Relaxed structures from a DFT study of interstitial H at the (-111) twin boundary in monoclinic HfO2

They can include metastable forms and reference structures, such as a clean host or a free molecule. Learned potentials proposed many of the starting structures, and made any amorphous part.

A periodic cell (HHf120O240, charge -1), relaxed in r2SCAN:
361
Lattice="10.2331 -6.5272 0 9.9524 6.5272 0 3.0351 1.2752 31.4417" pbc="T T T"
O 1.667 0.671 0.029
O 8.395 0.671 0.028
O 15.123 0.671 0.028
O 10.034 -2.769 0.256
O 6.53 3.758 0.255
O 13.259 3.759 0.255
Hf 9.964 -4.977 0.509
O 6.285 -0.611 0.455
O 13.014 -0.611 0.456
Hf 6.46 1.55 0.508
Hf 13.189 1.55 0.508
O 9.51 5.916 0.455
Hf 8.294 -1.417 0.719
Hf 15.022 -1.417 0.719
Hf 11.519 5.11 0.72
Hf 5.082 -2.108 1.122
Hf 11.811 -2.109 1.121
Hf 8.307 4.418 1.118
O 7.003 -2.977 1.221
O 13.731 -2.977 1.22
Hf 3.282 1.508 1.234
Hf 10.012 1.507 1.233
Hf 16.739 1.508 1.234
O 10.228 3.55 1.221
O 3.495 -0.653 1.568
O 10.223 -0.653 1.567
O 16.951 -0.653 1.567
O 11.53 -4.127 1.819
O 8.026 2.401 1.818
O 14.754 2.401 1.818
O 8.748 -4.94 2.136
O 5.245 1.588 2.135
O 11.973 1.587 2.135
O 8.016 -0.968 2.778
O 14.744 -0.969 2.778
O 11.241 5.56 2.779
O 5.238 -1.803 3.162
O 11.965 -1.805 3.162
O 8.462 4.724 3.159
O 3.044 1.297 3.405
O 9.773 1.297 3.404
O 16.5 1.297 3.405
Hf 3.223 -0.89 3.693
Hf 9.951 -0.891 3.692
Hf 16.681 -0.891 3.689
O 9.794 -2.931 3.813
O 6.291 3.598 3.813
O 13.018 3.598 3.809
Hf 11.742 -3.848 3.964
Hf 8.243 2.68 3.96
Hf 14.968 2.681 3.964
Hf 8.5 -4.491 4.138
Hf 4.997 2.038 4.136
Hf 11.723 2.039 4.137
O 10.448 -5.377 4.308
O 6.946 1.153 4.309
O 13.672 1.152 4.31
Hf 6.757 -0.881 4.39
Hf 13.484 -0.881 4.389
Hf 9.98 5.643 4.39
O 6.987 -3.074 4.7
O 13.712 -3.074 4.699
O 10.21 3.455 4.698
O 4.766 0.013 4.895
O 11.494 0.011 4.892
O 18.221 0.009 4.896
O 8.677 -0.785 5.281
O 15.407 -0.78 5.279
O 11.902 5.746 5.283
O 14.755 3.143 5.95
O 11.534 -3.396 5.958
O 8.036 3.138 5.95
O 8.731 -4.218 6.323
O 5.227 2.318 6.322
O 11.951 2.317 6.321
O 6.505 -1.107 6.537
O 13.237 -1.109 6.539
O 9.728 5.421 6.537
Hf 13.463 -3.305 6.844
Hf 6.74 -3.297 6.851
O 3.045 1.192 6.948
O 9.77 1.188 6.941
Hf 9.967 3.225 6.86
O 16.504 1.192 6.952
Hf 4.998 0.305 7.102
Hf 11.717 0.303 7.099
Hf 18.452 0.298 7.103
Hf 1.746 -0.359 7.288
Hf 8.478 -0.366 7.291
Hf 15.208 -0.351 7.28
O 10.428 -1.259 7.41
O 17.15 -1.258 7.409
O 3.697 -1.246 7.415
Hf 10.234 -3.291 7.545
Hf 6.756 3.229 7.529
Hf 13.458 3.249 7.534
O 10.47 -5.481 7.846
O 6.975 1.043 7.843
O 13.698 1.052 7.831
O 8.25 -2.383 8.05
O 14.982 -2.383 8.059
O 11.473 4.159 8.052
O 12.185 -3.2 8.44
O 8.676 3.326 8.439
O 15.395 3.332 8.424
O 4.787 0.748 9.084
O 11.496 0.74 9.074
O 18.247 0.71 9.099
O 1.973 -0.068 9.475
O 8.71 -0.094 9.468
O 15.455 -0.09 9.459
O 9.996 -3.511 9.681
O 6.496 3.004 9.666
O 13.211 3.022 9.67
Hf 6.735 0.816 10.013
Hf 13.428 0.841 9.974
Hf 20.172 0.814 10
O 6.527 -1.22 10.088
O 13.273 -1.204 10.059
O 9.742 5.311 10.095
Hf 15.228 -2.124 10.155
Hf 8.476 -2.103 10.257
Hf 11.692 4.438 10.254
Hf 11.967 -2.723 10.436
Hf 15.18 3.76 10.435
Hf 8.454 3.745 10.483
O 13.94 -3.624 10.621
O 10.412 2.879 10.571
O 17.137 2.859 10.554
Hf 3.516 0.836 10.685
Hf 10.206 0.848 10.705
Hf 16.96 0.833 10.702
O 17.122 -1.39 11.021
O 10.44 -1.35 10.979
O 13.662 5.179 10.965
O 11.752 -4.765 11.22
O 8.235 1.726 11.229
O 14.957 1.715 11.198
O 12.149 0.921 11.542
O 5.431 0.919 11.565
O 18.904 0.913 11.594
O 8.253 -1.665 12.238
O 14.908 -1.5 12.234
O 11.46 4.925 12.231
H 14.781 -0.531 12.259
O 12.196 -2.421 12.587
O 15.401 4.045 12.565
O 8.669 4.056 12.601
O 3.259 0.603 12.811
O 9.988 0.6 12.831
O 16.687 0.57 12.822
O 10.005 -3.591 13.142
O 13.194 2.925 13.122
Hf 13.413 4.959 13.143
Hf 17.004 -1.568 13.213
Hf 10.19 -1.548 13.152
O 6.425 2.947 13.164
Hf 11.913 -4.464 13.294
Hf 15.121 2.066 13.396
Hf 8.397 2.026 13.537
Hf 5.184 1.351 13.616
Hf 11.914 1.36 13.595
Hf 18.665 1.383 13.634
O 13.864 0.449 13.671
Hf 6.985 -1.62 13.846
O 7.08 0.469 13.754
O 20.678 0.573 13.912
Hf 10.249 4.92 13.864
Hf 13.655 -1.645 14.004
O 17.028 2.728 14.04
O 10.293 2.8 14.044
O 13.725 -3.801 14.113
O 18.571 -0.682 14.342
O 5.037 -0.798 14.396
O 11.776 -0.74 14.436
O 8.91 -1.326 14.715
O 15.627 -1.307 14.711
O 12.156 5.175 14.706
O 14.868 2.601 15.411
O 5.385 2.133 15.508
O 12.084 2.085 15.48
O 18.837 2.18 15.517
O 8.047 3.377 15.593
O 11.648 -3.398 15.668
O 6.848 -1.993 16.014
O 13.739 -2.003 16.101
O 10.216 4.537 16.068
O 3.549 0.343 16.175
O 17.047 0.319 16.197
Hf 10.093 2.338 16.222
Hf 13.67 -4.14 16.348
Hf 16.906 2.38 16.3
Hf 18.527 -1.147 16.527
Hf 11.771 -1.199 16.581
Hf 5.11 -0.969 16.576
Hf 8.524 -0.421 16.583
O 10.454 0.282 16.563
Hf 15.231 -0.551 16.744
Hf 11.7 5.919 16.709
O 13.279 0.254 16.913
O 19.98 0.282 16.904
Hf 10.208 -4.17 17
O 6.534 0.353 16.992
Hf 13.4 2.291 16.964
Hf 6.738 2.423 16.961
O 13.244 4.507 17.22
O 9.918 -2.044 17.285
O 16.658 -1.976 17.319
O 12.125 -5.051 17.555
O 15.37 1.506 17.593
O 8.631 1.643 17.606
O 11.441 2.431 17.907
O 4.68 2.498 17.925
O 18.117 2.463 17.933
O 12.128 -1.736 18.521
O 8.619 4.817 18.497
O 15.375 4.816 18.488
O 11.447 5.613 18.83
O 14.928 -0.873 18.881
O 8.211 -0.836 18.859
O 10.395 -3.97 19.166
O 6.867 2.589 19.175
O 13.632 2.575 19.158
Hf 10.146 -1.757 19.408
Hf 13.414 4.724 19.408
Hf 16.894 -1.772 19.454
O 3.66 0.268 19.462
O 17.105 0.276 19.521
O 10.371 0.272 19.571
Hf 11.922 -5.376 19.668
Hf 8.403 1.162 19.663
Hf 15.139 1.174 19.689
Hf 11.635 1.845 19.832
Hf 4.919 1.841 19.863
Hf 18.373 1.838 19.864
O 13.194 -3.83 20.073
Hf 6.7 -1.767 20.084
Hf 13.4 -1.781 20.117
O 9.7 2.714 20.087
O 16.423 2.716 20.099
Hf 9.907 4.735 20.09
O 6.433 0.405 20.414
O 13.165 0.404 20.418
O 19.906 0.387 20.405
O 8.66 -2.664 20.641
O 11.893 3.862 20.646
O 15.374 -2.666 20.665
O 11.457 -1.863 21.008
O 7.964 4.679 21.014
O 14.69 4.69 20.994
O 8.607 0.712 21.687
O 15.345 0.678 21.685
O 11.85 7.204 21.667
O 4.688 1.534 22.048
O 11.423 1.538 22.072
O 18.151 1.529 22.05
O 6.914 -1.563 22.256
O 13.633 -1.565 22.271
O 10.138 4.956 22.259
Hf 6.673 0.627 22.558
Hf 13.391 0.626 22.559
Hf 20.131 0.614 22.551
O 10.367 -3.872 22.66
O 6.858 2.667 22.665
O 13.602 2.664 22.65
Hf 8.415 -2.976 22.819
Hf 15.14 -2.974 22.831
Hf 11.642 3.549 22.817
Hf 11.659 -2.32 22.983
Hf 8.163 4.206 22.993
Hf 14.893 4.211 22.976
O 9.707 -1.428 23.173
O 16.439 -1.428 23.187
O 12.942 5.096 23.174
Hf 3.179 0.61 23.252
Hf 9.903 0.618 23.25
Hf 16.632 0.613 23.256
O 13.172 -3.727 23.566
O 9.668 2.805 23.57
O 16.4 2.804 23.561
O 5.164 -0.305 23.779
O 11.889 -0.311 23.783
O 18.623 -0.309 23.779
O 21.416 0.548 24.148
O 7.954 0.558 24.159
O 14.683 0.561 24.158
O 15.342 -3.453 24.826
O 11.842 3.078 24.819
O 18.567 3.08 24.819
O 11.426 -2.634 25.183
O 7.922 3.895 25.185
O 14.653 3.895 25.177
O 3.412 0.831 25.411
O 10.142 0.833 25.413
O 16.871 0.832 25.412
Hf 13.402 -3.513 25.724
O 6.892 -1.476 25.75
O 13.62 -1.477 25.748
Hf 9.901 3.014 25.724
Hf 16.628 3.015 25.721
O 10.115 5.051 25.749
Hf 11.658 -0.61 25.939
Hf 18.388 -0.61 25.941
Hf 14.884 5.916 25.939
Hf 8.169 0.074 26.133
Hf 14.896 0.073 26.131
Hf 11.393 6.599 26.13
O 6.199 0.95 26.332
O 12.927 0.95 26.33
O 19.658 0.95 26.324
Hf 9.908 -3.529 26.38
Hf 6.404 2.998 26.385
Hf 13.134 2.999 26.379
O 9.684 -1.341 26.658
O 16.412 -1.341 26.659
O 12.909 5.185 26.657
O 11.883 -4.429 26.963
O 8.379 2.1 26.964
O 15.107 2.101 26.962
O 14.674 -3.574 27.343
O 11.173 2.953 27.34
O 17.899 2.952 27.339
O 11.904 -1.281 27.883
O 18.632 -1.278 27.883
O 15.127 5.248 27.883
O 7.955 -0.249 28.282
O 14.683 -0.249 28.281
O 11.179 6.277 28.278
O 10.148 -3.322 28.518
O 6.643 3.206 28.52
O 13.372 3.206 28.519
Hf 9.867 -1.139 28.815
Hf 16.594 -1.138 28.815
Hf 13.091 5.388 28.815
O 3.345 0.929 28.908
O 10.075 0.929 28.906
O 16.802 0.929 28.907
Hf 8.083 1.79 29.096
Hf 14.811 1.79 29.095
Hf 21.54 1.789 29.095
Hf 4.781 2.384 29.309
Hf 11.51 2.383 29.308
Hf 18.238 2.384 29.308
Hf 13.131 -1.182 29.475
Hf 9.627 5.345 29.475
Hf 16.355 5.345 29.475
O 6.251 0.891 29.631
O 12.98 0.891 29.63
O 19.709 0.891 29.63
O 13.058 -3.342 29.765
O 9.554 3.186 29.764
O 16.282 3.186 29.764
O 8.43 -1.989 30.079
O 15.158 -1.986 30.081
O 11.654 4.542 30.082
O 11.183 -0.981 30.304
O 17.912 -0.981 30.304
O 14.407 5.546 30.304
O 7.588 2.574 31.111
O 14.316 2.574 31.11
O 21.044 2.574 31.111

A periodic cell (HHf120O240, charge -1), relaxed in r2SCAN:
361
Lattice="10.2331 -6.5272 0 9.9524 6.5272 0 3.0351 1.2752 31.4417" pbc="T T T"
O 1.658 0.706 0.049
O 15.113 0.709 0.05
O 8.384 0.708 0.05
O 10.019 -2.729 0.277
O 6.516 3.797 0.278
O 13.247 3.799 0.277
Hf 9.956 -4.941 0.532
O 6.275 -0.573 0.473
O 13.005 -0.572 0.473
Hf 6.451 1.588 0.536
Hf 13.18 1.587 0.533
O 9.503 5.954 0.477
Hf 8.285 -1.379 0.747
Hf 15.016 -1.379 0.746
Hf 11.512 5.148 0.75
Hf 5.072 -2.067 1.147
Hf 11.803 -2.071 1.138
Hf 8.299 4.457 1.143
O 6.994 -2.937 1.242
O 13.725 -2.938 1.242
O 10.221 3.589 1.243
Hf 3.275 1.547 1.259
Hf 10 1.548 1.258
Hf 16.73 1.549 1.257
O 3.491 -0.612 1.59
O 10.219 -0.612 1.585
O 16.95 -0.613 1.584
O 11.525 -4.088 1.829
O 8.019 2.441 1.835
O 14.747 2.441 1.836
O 8.74 -4.897 2.149
O 5.239 1.629 2.156
O 11.966 1.63 2.153
O 8.012 -0.924 2.794
O 14.747 -0.928 2.793
O 11.243 5.597 2.802
O 5.237 -1.761 3.183
O 11.968 -1.763 3.176
O 8.466 4.765 3.18
O 3.044 1.342 3.425
O 9.77 1.343 3.422
O 16.5 1.34 3.422
Hf 3.226 -0.844 3.723
Hf 9.952 -0.847 3.71
Hf 16.687 -0.847 3.71
O 9.793 -2.885 3.823
O 6.293 3.641 3.832
O 13.02 3.643 3.835
Hf 11.746 -3.804 3.98
Hf 8.242 2.727 3.989
Hf 14.969 2.725 3.987
Hf 8.502 -4.446 4.154
Hf 5.001 2.079 4.164
Hf 11.725 2.083 4.156
O 10.448 -5.333 4.306
O 6.947 1.196 4.321
O 13.673 1.196 4.318
Hf 6.754 -0.835 4.414
Hf 13.486 -0.836 4.405
Hf 9.987 5.692 4.417
O 6.991 -3.027 4.715
O 13.726 -3.027 4.721
O 10.219 3.501 4.719
O 4.769 0.056 4.919
O 11.495 0.057 4.905
O 18.229 0.052 4.911
O 8.678 -0.728 5.293
O 15.414 -0.722 5.29
O 11.911 5.812 5.311
O 11.541 -3.363 5.953
O 8.041 3.181 5.97
O 14.766 3.174 5.97
O 8.741 -4.177 6.324
O 5.241 2.35 6.343
O 11.966 2.356 6.338
O 13.242 -1.052 6.54
O 6.514 -1.065 6.558
O 9.746 5.467 6.56
Hf 6.752 -3.256 6.868
Hf 13.482 -3.248 6.867
Hf 9.982 3.277 6.872
O 3.071 1.247 7.023
O 9.788 1.242 6.978
O 16.529 1.238 6.979
Hf 5.012 0.349 7.148
Hf 11.734 0.346 7.114
Hf 18.473 0.343 7.118
Hf 1.775 -0.314 7.337
Hf 8.491 -0.317 7.302
Hf 15.224 -0.308 7.296
O 3.716 -1.213 7.428
O 10.425 -1.201 7.393
O 17.179 -1.205 7.419
Hf 10.239 -3.236 7.539
Hf 6.747 3.285 7.559
Hf 13.472 3.282 7.56
O 10.501 -5.431 7.86
O 6.997 1.092 7.852
O 13.713 1.09 7.857
O 15.013 -2.305 8.028
O 8.272 -2.342 8.063
O 11.493 4.194 8.076
O 12.143 -3.057 8.385
O 8.685 3.39 8.441
O 15.41 3.363 8.442
O 4.851 0.708 9.146
O 11.543 0.743 9.111
O 18.29 0.744 9.115
O 2.012 -0.031 9.526
O 8.743 -0.045 9.492
O 15.469 -0.033 9.485
O 10.021 -3.485 9.687
O 6.511 3.038 9.701
O 13.236 3.051 9.696
O 6.583 -1.218 10.043
Hf 6.765 0.822 10.013
Hf 13.468 0.869 10.011
Hf 20.221 0.855 10.011
O 13.285 -1.149 10.106
O 9.782 5.355 10.115
O 13.918 -3.606 10.214
Hf 15.22 -2.053 10.242
Hf 8.506 -2.08 10.269
Hf 11.739 4.486 10.288
Hf 11.998 -2.701 10.399
Hf 8.489 3.815 10.446
Hf 15.208 3.828 10.446
O 10.43 2.898 10.559
O 17.166 2.889 10.583
Hf 10.277 0.866 10.717
Hf 17.015 0.857 10.709
Hf 3.646 0.951 10.82
O 10.455 -1.331 10.997
O 17.191 -1.323 10.99
O 13.677 5.184 11.016
O 11.811 -4.723 11.21
O 8.267 1.765 11.239
O 14.992 1.768 11.234
O 5.572 0.736 11.649
O 12.204 0.952 11.619
O 18.955 0.959 11.624
H 4.1 2.341 12.239
O 14.975 -1.651 12.251
O 8.255 -1.634 12.264
O 11.465 4.83 12.29
O 12.237 -2.449 12.558
O 8.689 4.085 12.589
O 15.431 4.074 12.586
O 10.005 0.61 12.834
O 16.739 0.611 12.826
O 3.174 0.464 12.905
Hf 11.943 -4.493 13.234
O 10.029 -3.595 13.208
Hf 10.218 -1.556 13.166
Hf 16.941 -1.552 13.157
O 6.488 2.94 13.165
O 13.23 2.899 13.203
Hf 13.445 4.952 13.195
Hf 8.39 2.052 13.286
Hf 15.146 2.051 13.276
Hf 5.099 1.446 13.628
Hf 11.926 1.366 13.692
Hf 18.668 1.379 13.692
Hf 7.023 -1.551 13.888
Hf 13.757 -1.606 13.896
O 13.937 0.541 13.945
O 20.664 0.562 13.945
Hf 10.258 4.925 13.904
O 7.209 0.572 13.972
O 10.165 2.712 14.17
O 16.907 2.719 14.161
O 13.557 -3.834 14.305
O 5.081 -0.725 14.394
O 11.824 -0.73 14.38
O 18.551 -0.71 14.381
O 15.669 -1.35 14.727
O 8.941 -1.343 14.732
O 12.15 5.147 14.77
O 5.312 2.237 15.538
O 12.066 2.211 15.55
O 18.801 2.232 15.552
O 8.08 3.237 15.776
O 14.821 3.225 15.784
O 11.579 -3.222 15.913
O 6.967 -1.936 16.081
O 13.705 -1.93 16.099
O 10.179 4.573 16.104
O 10.263 0.35 16.211
O 16.992 0.359 16.207
O 3.529 0.351 16.252
Hf 13.59 -4.097 16.413
Hf 10.11 2.422 16.368
Hf 16.842 2.433 16.361
Hf 5.005 -1.128 16.524
Hf 18.462 -1.14 16.53
Hf 11.734 -1.141 16.553
Hf 8.433 -0.545 16.74
Hf 15.165 -0.545 16.743
Hf 11.656 5.967 16.751
O 19.9 0.311 16.942
O 6.438 0.317 16.957
O 13.185 0.319 16.956
Hf 6.632 2.381 17.011
Hf 13.384 2.382 17.035
Hf 10.141 -4.141 17.06
O 16.606 -1.952 17.336
O 13.102 4.562 17.344
O 9.852 -1.938 17.367
O 12.053 -5.05 17.596
O 8.563 1.494 17.571
O 15.303 1.497 17.585
O 4.627 2.537 17.986
O 11.345 2.521 17.971
O 18.066 2.526 17.977
O 12.073 -1.684 18.536
O 8.572 4.833 18.52
O 15.302 4.826 18.52
O 14.877 -0.852 18.899
O 8.136 -0.839 18.907
O 11.371 5.67 18.903
O 10.34 -3.928 19.215
O 6.842 2.597 19.197
O 13.569 2.593 19.201
Hf 10.111 -1.734 19.477
Hf 16.848 -1.748 19.462
O 3.596 0.304 19.541
O 10.323 0.308 19.538
O 17.055 0.301 19.538
Hf 13.346 4.782 19.465
Hf 11.86 -5.348 19.718
Hf 8.35 1.186 19.705
Hf 15.086 1.18 19.709
Hf 4.868 1.865 19.907
Hf 11.594 1.866 19.902
Hf 18.317 1.865 19.909
O 13.137 -3.796 20.115
Hf 6.62 -1.758 20.121
Hf 13.352 -1.758 20.127
O 9.636 2.731 20.112
O 16.362 2.729 20.121
Hf 9.846 4.766 20.121
O 13.118 0.425 20.449
O 19.845 0.423 20.45
O 6.384 0.427 20.451
O 8.601 -2.641 20.685
O 15.336 -2.644 20.685
O 11.832 3.881 20.683
O 11.416 -1.812 21.047
O 7.91 4.709 21.039
O 14.639 4.712 21.041
O 8.573 0.705 21.703
O 15.303 0.701 21.706
O 11.798 7.228 21.71
O 4.644 1.561 22.086
O 11.374 1.56 22.082
O 18.102 1.561 22.084
O 6.863 -1.541 22.296
O 13.594 -1.542 22.296
O 10.088 4.984 22.292
Hf 6.629 0.646 22.593
Hf 13.357 0.646 22.592
Hf 20.086 0.645 22.594
O 10.328 -3.84 22.682
O 6.824 2.687 22.682
O 13.553 2.687 22.681
Hf 8.371 -2.946 22.856
Hf 15.101 -2.947 22.857
Hf 11.597 3.58 22.854
Hf 11.625 -2.296 23.024
Hf 8.121 4.231 23.02
Hf 14.849 4.232 23.022
O 9.669 -1.403 23.213
O 16.399 -1.404 23.213
O 12.894 5.123 23.213
Hf 3.136 0.638 23.29
Hf 9.863 0.639 23.285
Hf 16.591 0.638 23.287
O 13.135 -3.7 23.597
O 9.631 2.827 23.595
O 16.359 2.827 23.596
O 5.121 -0.279 23.81
O 11.85 -0.279 23.809
O 18.579 -0.279 23.808
O 7.919 0.586 24.184
O 14.647 0.585 24.184
O 21.376 0.585 24.186
O 15.311 -3.429 24.849
O 11.807 3.099 24.848
O 18.534 3.098 24.848
O 11.394 -2.603 25.209
O 7.89 3.924 25.208
O 14.619 3.924 25.208
O 3.379 0.859 25.442
O 10.107 0.86 25.44
O 16.835 0.859 25.441
Hf 13.374 -3.484 25.757
O 6.862 -1.447 25.771
O 13.59 -1.447 25.771
Hf 9.87 3.042 25.755
Hf 16.598 3.042 25.756
O 10.085 5.08 25.771
Hf 11.628 -0.581 25.972
Hf 18.357 -0.582 25.972
Hf 14.853 5.946 25.973
Hf 8.139 0.101 26.166
Hf 14.867 0.1 26.166
Hf 11.363 6.627 26.167
Hf 9.879 -3.501 26.411
O 6.169 0.978 26.358
O 12.897 0.978 26.358
O 19.625 0.978 26.358
Hf 6.375 3.026 26.412
Hf 13.102 3.026 26.411
O 9.656 -1.313 26.684
O 16.385 -1.314 26.685
O 12.881 5.213 26.686
O 11.854 -4.398 26.989
O 8.35 2.13 26.989
O 15.078 2.13 26.989
O 14.65 -3.542 27.367
O 11.145 2.985 27.366
O 17.873 2.985 27.366
O 11.881 -1.252 27.908
O 18.609 -1.252 27.908
O 15.105 5.274 27.909
O 7.933 -0.217 28.306
O 14.661 -0.218 28.306
O 11.157 6.309 28.307
O 10.124 -3.292 28.543
O 6.619 3.236 28.546
O 13.348 3.236 28.545
Hf 9.847 -1.108 28.844
Hf 16.575 -1.107 28.845
Hf 13.072 5.42 28.847
O 3.325 0.961 28.929
O 10.054 0.961 28.929
O 16.781 0.961 28.929
Hf 8.064 1.823 29.128
Hf 14.791 1.823 29.128
Hf 21.52 1.823 29.127
Hf 4.763 2.412 29.338
Hf 11.49 2.413 29.338
Hf 18.219 2.414 29.337
Hf 13.111 -1.151 29.504
Hf 9.607 5.375 29.504
Hf 16.337 5.376 29.504
O 6.234 0.922 29.655
O 12.961 0.922 29.656
O 19.689 0.922 29.655
O 13.043 -3.308 29.786
O 9.538 3.22 29.786
O 16.266 3.219 29.786
O 8.412 -1.956 30.104
O 15.141 -1.95 30.111
O 11.637 4.575 30.11
O 11.166 -0.948 30.327
O 17.895 -0.948 30.327
O 14.392 5.581 30.329
O 7.576 2.61 31.131
O 14.304 2.61 31.131
O 21.032 2.609 31.128
